Calculated properties

With DFT-r2SCAN, we obtain for N2PoZr2 [No. 11] (remark: with spin-orbit coupling) an energy above competing phases of 58 meV/atom.